First-principles data

According to mBEEF, a (101)-oriented film of VPd3Cu2 (~13 Å thick ({301} of the parent tetragonal lattice), outermost Cu replaced by Au) has a DOS near EF (about ±0.2 eV) of 0.699 states/eV per atom.

At the rev-vdW-DF2 level, ordered ZrTe2.5S0.5 (Pm, #6) shows a calculated band-gap energy of 0.00 eV.

At the rMGGAC level, rhombohedral BiAlO3 (R3c, #161) shows a calculated largest spacing between adjacent energy levels near the Fermi level of 3.623 eV and a calculated energy of the lowest unoccupied state relative to the highest occupied state of 3.623 eV.

According to r²SCAN, Zr3Ti3CoSe2 (P31m, #157) has a unit cell dimension a of 7.155 Å and a unit-cell edge length c of 3.508 Å.

According to HISS, substitutional Lu on the Pd site in TiPd2 (I4/mmm, #139) (substituted fraction x = 1/18) has a DOS near EF (about ±0.4 eV) of 0.324 states/eV per atom.

At the r²SCAN level, substitutional Hf on the Nb site in Nb2CSi (P6_3/mmc, #194) (substituted fraction x = 1/16) shows a DOS near EF (about ±0.4 eV) of 0.359 states/eV per atom.

At the PBEsol level, substitutional Gd on the La site in double perovskite MgLa2GeO6 (substituted fraction x = 1/6) shows a substitution energy E_sub of 0.31 eV.

At the PBEsol level, a neutral Pd-on-Cr antisite defect in CrPtPdNi (F222, #22) (32-site supercell) shows a DOS near EF (about ±0.4 eV) of 1.137 states/eV per atom, a spin polarisation near the Fermi level of 4.75 %, a net spin magnetization integrated over the cell of 3.168 μB and a max. atomic spin moment ms of 2.396 μB.

At the MS0 level, SiSTe (P2_1/c, #14) shows an electron band mass of 0.59 mₑ.

According to r²SCAN, a neutral H interstitial in Au4Al (I4/m) (25-atom cell, Au-rich) (remark: doubtful: it includes the strain energy of another functional's geometry) has a formation enthalpy of 0.98 eV.

According to HSE06, a neutral Cd monovacancy (site 3 of 6) in Mg2Cd6S3Se5 (Cm, #8) (32-site supercell) has a calculated largest spacing between adjacent energy levels near the Fermi level of 2.030 eV and a calculated energy of the lowest unoccupied state relative to the highest occupied state of 0.000 eV.

At the PBEsol level, Ti3TaMo8(001) (Immm, #71) (9.5 Å thick film) shows an E_surf of 3.90 J/m².

According to PBEsol, V substituting for Cr in C15 NbCr2 (Fd-3m) (1 in 16) has a DOS near EF (about ±0.4 eV) of 1.069 states/eV per atom.

According to r²SCAN, ordered Mg0.5Zn0.5Se(010) (Pmc2_1, #26) (14.2 Å thick film) has an E_surf of 0.49 J/m².

According to r²SCAN+SOC, Y5Au4Al(110) (P4/mmm, #123) (10.1 Å thick film) has an electron work function of 3.41 eV.

At the HSEsol level, NaGdSe2 (R-3m, #166) shows a max. atomic spin moment ms of 7.029 μB.

According to HSE06, BaCaMn4Bi4 (Pm, #6) (remark: not the ground state; doubtful: it relaxed to a cell whose proportions differ from the given one's by over 8%) has a DOS near EF (about ±0.4 eV) of 0.180 states/eV per atom, a spin polarisation near the Fermi level of -25.87 %, a max. atomic spin moment ms of 4.749 μB and a CaMn2Bi2–BaMn2Bi2 mixing energy (P21/m endmembers as reference) of 10.79 meV per atom.

According to MACE-MPA-0 (machine-learned potential), a neutral Xe interstitial defect in MnCr2GeSe6 (R3, #146) (vs. pure elements, 30 atoms/cell) has a formation enthalpy of 3.28 eV.

At the PBEsol level, Co4Ag4CuRu3 (Cm, #8) shows a mean atomic volume of 13.5 A^3/atom.

At the PBEsol level, Cs2SiH6(11-20) (P-3m1, #164) (8.6 Å thick film) shows a calculated band-gap energy of 1.68 eV.

According to DD-r²SCANH, substitutional Bi on the Ti site (5-fold site) in HfTi2GeO8 (Cm, #8) (substituted fraction x = 1/6) (remark: doubtful) has a calculated largest spacing between adjacent energy levels near the Fermi level of 1.923 eV.

At the PET-OMat-S (machine-learned potential) level, a neutral In monovacancy in InAl3P3As (Cm, #8) (vs. pure elements, 48 atoms/cell) shows a formation enthalpy of 4.18 eV.

At the evGW0@r²SCAN level, substitutional Mo on the Al site in Rh2O3(II)-type Al2O3 (12.5% Mo-doped) shows a calculated largest spacing between adjacent energy levels near the Fermi level of 4.652 eV and a calculated energy of the lowest unoccupied state relative to the highest occupied state of 4.652 eV. As measured, undoped Al2O3 (phase not stated) has a band gap of 9.2 eV.

According to r²SCAN, a neutral Au-on-Pd antisite defect in PdAu2Ag5 (Pbam, #55) (32-site supercell) has an average nearest-neighbor outward relaxation at the defect site of 0.020 Å and a maximum host-atom displacement Δr_max of 0.027 Å.